First-principles data

Formula	Symmetry	System	Theory	Remark	Result
reaction Rh(acac)3* → Rh(CH3C(O)CC(CH3)O)(acac)2* + H* on Al/Rh-terminated RhAl(110)	-	acac: acetylacetonate	harmonic transition-state theory on optB88-vdW//rev-vdW-DF2	the same calculation in rev-vdW-DF2 missed its lab check on barriers	log10 of the forward rate constant in s⁻¹ (200 °C) 5.0; log10 of the forward rate constant in s⁻¹ (300 °C) 6.5; log10 of the forward rate constant in s⁻¹ (400 °C) 7.5; log10 of the reaction probability per collision from the gas (300 °C) -3.5
amorphous Ga-Zn oxide (Ga:Zn = 5:1)	-	Ga atom (bonded to 5 O; 3.79 Å from the defect) at an O vacancy (charge 0; the missing O was bonded to 2 Ga and 2 Zn; nearest metals Ga at 1.5 Å, Ga at 1.7 Å, Zn at 2.5 Å, Zn at 2.6 Å and Ga at 3.3 Å)	HSE06 on r²SCAN geometries	such values missed their lab check; a learned potential made the glass	quadrupole coupling C_Q of ⁷¹Ga 10.7 MHz
wurtzite-type ZnO with magnesium substituted on 50% of the cation sites	-	(0001) film at -3% biaxial strain, one quasi-random Zn24Mg24O48 cell	PBEsol	not checked against measurements	electromechanical coupling kt² 6.1 %
gaseous WO(OMe)	-	name: methoxooxotungsten	r²SCAN-D4//ωB97X-D3(BJ)	not checked against measurements	vertical ionization energy 8.43 eV; vertical electron affinity 1.04 eV
(111)-oriented CoSi2 with a bare surface ending in the atomic planes Si, Co, Si	-	C atom (in CH3Al; bonded to 3 H and Al) of reacted AlMe3 (split into CH3Al (on Co and Si) and 2 × CH3 (on Si)), coverage 0.91 per nm²	r²SCAN+rVV10	other products may be lower	bond length C-H 1.09 Å; bond length C-Al 1.96 Å; height above the adsorbate-free surface's top heavy atom 3.2 Å
Al8Mo3	C2/m	Cl on Al's site, the 4i Al site whose nearest neighbor is Al at 2.65 Å, cell with β = 101°	RPBE + defect scattering theory	not checked against measurements; only the initial slope, as a whole at.% may add far less; may not be converged with the cell's size	residual resistivity in the dilute limit (averaged over directions) 4800 μΩ cm per at.%
(101) face of alpha-cristobalite SiO2 carrying 4.9 hydroxyls per square nanometre as single silanols	-	C atom (in C6H14NSi; bonded to 3 H and Si; one of 2 alike) of the adsorbed product of the step O-H* + SiMe3(NC4H8) → O-SiMe2(NC4H8)* + CH4, coverage 0.61 per nm²	HSE06 ΔSCF on r²SCAN+rVV10 geometries	its lab check passed, but had no case like this; the product may have lower forms	core-level C 1s binding energy (from the vacuum level of the adsorbate-free surface, calibrated to one measured line) 289.95 eV
gaseous c-C4HF7⁻	-	doublet, much stretched, anion of: heptafluorocyclobutane	ωB97X-D3(BJ)	-	least positive Hirshfeld charge on one F atom -0.42 e; most positive Hirshfeld charge on one F atom -0.09 e; lowest Hirshfeld spin population on one F atom 0.02; highest Hirshfeld spin population on one F atom 0.31
InGaZnO4	P2/m	V_O-Ga_Zn complex, with its cations ordered, on the O site with 3 In + 1 Zn neighbours at a mean 2.12 Å, net spin 1 μB at charge +2 and 0 μB at charge +1, in a metastable form at charge +1	DD-r²SCAN	one charge is never the lowest (negative U); the pair isn't bound at some charges; one vibration describes it poorly; such barriers missed their lab check, and real ones can be far lower	Marcus capture barrier (electron capture at charge +2) 0.00 eV; classical capture barrier from the configuration-coordinate curves (hole capture at charge +1) 0.45 eV; Marcus capture barrier (hole capture at charge +1) 0.38 eV
reaction Ru(C6H6)(tmm)* → Ru(CH2C(CH)CH2)(C6H6)* + H* on Ru(0001) precovered with 12.6 O per nm²	-	1.59 nm² cell, tmm: trimethylenemethane	optB88-vdW//rev-vdW-DF2	the same calculation in rev-vdW-DF2 missed its lab check on clean surfaces' barriers; includes a transfer of charge that depends on the cell, and is probably overstated; the barrier may be too low, as DFT didn't follow the whole path	activation barrier from the adsorbed reactant 1.32 eV
monoclinic ZrO2	P2_1/c	Cl_O center, charge +2, spin 1/2, on the O site with 3 Zr at a mean 2.09 Å, about C1 symmetry, nucleus: Zr with 7 O at 2.06 to 2.30 Å and 1 Cl at 2.95 Å, 2.19 Å from the atom with the most spin	PBEsol on HSE06 geometries	this charge is never the stable one; the isotropic part is numerically unsure by about 3 MHz; the isotropic part lacks core polarization	isotropic ⁹¹Zr hyperfine coupling a 4.71 MHz
amorphous HfO2 with 6.7 OH per nm²	-	reaction O-H* + HfCp(OMe)3 → O-Hf(OMe)3* + CpH (HfCp(OMe)3 = (cyclopentadienyl)trimethoxohafnium), 1.19 nm² cell, gas at 10 Pa	transition-state theory on r²SCAN+rVV10	this method missed its lab check on sticking probabilities; one patch of a glass that a learned potential made; with estimated vibrations	log10 of the prefactor of the reaction from the adsorbed state in s⁻¹ (250 °C) 13.7; log10 of the rate constant of the reaction from the adsorbed state in s⁻¹ (250 °C) 2.6
gas-phase ion-pair formation e⁻ + SeH(OiPr) → Se(OiPr)⁺ + H⁻ + e⁻	-	-	CCSD(T)//ωB97X-D3(BJ)	not checked against measurements	thermochemical threshold energy at 0 K 10.64 eV
hafnium substituted on the zirconium site at the 180° domain wall on (100) in ferroelectric Pca2_1 Hf0.5Zr0.5O2	-	with the tetragonal pattern kept and the polar layers in register, cations ordered in planes that alternate along c, charge 0, defect at (0.5, 0, 0.5) of the non-polar parent's cell, one defect per 51 Å² of wall	r²SCAN+rVV10	not checked against measurements; the fixed cell favours places midway through a step	binding energy to the wall (positive if they attract) 0.003 eV
gas-phase electron-impact dissociative ionization e + AlF3(CO) → AlF2(CO)⁺ + F + 2e	-	-	r²SCAN-D4//ωB97X-D3(BJ)	not checked against measurements	thermochemical threshold energy at 0 K 14.23 eV
the aqueous cleavage of the Si-Ge bond of Si(GeH3)(OH)2-GeH3 (a cluster model of SiGe) by OH⁻	-	3 further explicit waters, etchant at 1 mol/L, associative path	ωB97M-V/C-PCM//B3LYP-D4	this method missed its lab check; in ωB97M-V/SMD it lies below a neighboring minimum, so is no barrier from that side	Gibbs energy of the second transition state relative to the separated reactants (Si-Ge breaks, 25 °C) -13.0 kJ/mol
dissociative electron attachment to gas-phase TeOF yielding O⁻ and TeF	-	-	CCSD(T)//ωB97X-D3(BJ)	not checked against measurements	thermochemical threshold energy at 0 K 2.54 eV
CuAl2	I4/mcm	Mg on Al's site	PBEsol + defect scattering theory	not checked against measurements	residual resistivity in the dilute limit (averaged over directions) 2.27 μΩ cm per at.%
p(2×1)-O/Mo(110) (0.5 ML, threefold hollow)	-	C atom (bonded to 2 O and C) of intact adsorbed EtCOOH, coverage 0.89 per nm²	r²SCAN ΔSCF on r²SCAN+rVV10 geometries	its lab check passed, but had no case like this	core-level C 1s binding energy (from the Fermi level, calibrated to one measured line) 287.55 eV
amorphous Al2SiO5	-	reaction Si-O + H2O → Si-OH + H-O of one molecule with one Si-O bond, at one 1.61 Å bond picked as typical, with the attacked Si bonded to 4 O, and the leaving O to 2 Si at an angle of 144° to the bond	PBE0-D3(BJ) on r²SCAN+rVV10 geometries	the same calculation in r2SCAN+rVV10 missed its lab check on reaction energies; a learned potential made the glass; the search is unsure in glasses with a metal	reaction energy (from the free gas and the empty glass, negative if favourable) 0.43 eV
MgCl2 (10-14)	-	reaction Mg(THF)* + 2 Cl* → Mg vacancy + MgCl2(THF)(g) at a top Mg atom (originally bonded to 5 Cl), 1.56 nm² cell	HSE06-D3(BJ)//r²SCAN+rVV10	not checked against measurements	desorption energy of the etch product 3.31 eV
W	Im-3m	free-standing 0.67 nm thick (110) film, 3 atomic layers, with 7 F atoms/nm² adsorbed in an ordered layer on the top face, 300 K, current along [001]	RPBE on rescaled r²SCAN geometries	not checked against measurements	ballistic conductance per width 8.59 G₀/nm; ballistic conductance per cross-sectional area 0.981 ×10¹⁵ S/m²; ratio to the bulk's ballistic conductance per area 1.09; ratio to the bulk's conductivity (at the same constant relaxation time) 0.791; ratio to the clean film's ballistic conductance (along the same crystal direction) 0.751
the gas-phase ion-pair formation e⁻ + GeF2Cl → GeF2⁺ + Cl⁻ + e⁻	-	-	B2GP-PLYP-D3(BJ)//ωB97X-D3(BJ)	not checked against measurements	thermochemical threshold energy at 0 K 9.59 eV
amorphous Al2O3 surface bearing 7.2 OH groups per nm²	-	reaction [C5H7O2]* + Mo(PhEt)2 → [C5H7O2]Mo(PhEt)* + PhEt (Mo(PhEt)2 = bis(ethylbenzene)molybdenum) at a full inhibitor layer of acetylacetone (enol) (bound by Hacac + OH* → C5H7O2* + H2O; 3.6 per nm²), 1.11 nm² cell, gas at 10 Pa	transition-state theory on optB88-vdW//r²SCAN+rVV10	not checked against measurements; crowded by its periodic images; from a constrained structure, not a true saddle; one patch of a glass that a learned potential made; the slab has a lower form; the top may be a constrained point on the way into the layer; the true top may be higher; with estimated vibrations	Arrhenius activation energy of the reaction from the adsorbed state (250 °C) 2.36 eV; log10 of the rate constant of the reaction from the adsorbed state in s⁻¹ (250 °C) -10.5
Zr5Sb4	P6_3/mcm	r2SCAN structure	HSE06	-	mean Fermi velocity 4.34 ×10⁵ m/s
MoOCl4 adsorbed on the Si-terminated (112) surface of tetragonal MoSi2	-	-	r²SCAN+rVV10//rev-vdW-DF2	the same calculation in rev-vdW-DF2 missed its lab check; the surface itself rearranges	adsorption energy (negative if bound) -3.27 eV; formation energy (against Mo(s), HCl(g), H2O(g) and H2(g)) -3.96 eV
gas-phase dissociation FeCpMe(CO) → FeCp(CO) + CH3	-	-	r²SCAN-D4//ωB97X-D3(BJ)	not checked against measurements	bond dissociation energy at 0 K 1.87 eV
bare NiAl(110)	-	Cl atom (bonded to Ni and 2 Al of the surface) of reacted PCl3 (split into P (on Al and Ni) and 3 × Cl (on Al and Ni)), coverage 1.08 per nm²	PBEsol ΔSCF on r²SCAN+rVV10 geometries	not checked against measurements; other products may be lower	core-level Cl 2p3/2 binding-energy shift (relative to Cl bonded to P in gaseous PCl3, after adding the adsorbate-free surface's work function) -2.68 eV
amorphous multicomponent oxide with In, Ga and Zn cations in a mole ratio of 5:1:3	-	O atom (bonded to 1 In, 1 Ga and 2 Zn; to 1 Ga and 2 Zn without the defect; 2.50 Å from the defect) at interstitial H (charge -1; as H on metal; nearest metals Zn at 1.7 Å, Zn at 1.8 Å, Zn at 1.9 Å, In at 3.3 Å and In at 3.3 Å)	LAK on r²SCAN geometries	such values missed their lab check; a learned potential made the glass; usually not the lowest form at this charge	quadrupole coupling C_Q of ¹⁷O 2.89 MHz
wurtzite GaN with Mg on 8.33% of the cation sites and Hf on 8.33% of the cation sites	-	(0001) film at 0% biaxial strain, one quasi-random Ga40Mg4Hf4N48 cell	PBEsol	not checked against measurements	electromechanical coupling kt² 4.2 %
an extra Ga atom in amorphous Si3N4	-	mean over cells' lowest sites	r²SCAN+rVV10 on r²SCAN geometries	not checked against measurements; a learned potential made the glass; the guest binds to a flaw of the glass in some cells; charge or spin leaves the guest in some cells	transition level above valence band (+1/0) 2.22 eV
wurtzite-type GaN with scandium substituted on 33.3% of the cation sites	-	(0001) film at +3% biaxial strain, one quasi-random Ga32Sc16N48 cell	r²SCAN+rVV10	-	mean Bader charge of Ga 1.63 e; mean Bader charge of Sc 1.91 e; mean Bader charge of N -1.72 e